Calculated properties

r2SCAN meta-GGA gives Ga2Co2Ca (I4/mmm) (on the lattice of CaCo2Si2) a bulk modulus of 144 GPa. GGA-PBEsol predicts that Cr4GeC2As (P-6m2) has an average volume per atom of 10.9 A^3/atom. r²SCAN+rVV10 gives Al4OsLa (Pmma) a computed band-gap energy of 0.00 eV. r2SCAN meta-GGA predicts that CdRbCl2Br (P4/mmm) has a computed smallest direct gap of 2.648 eV.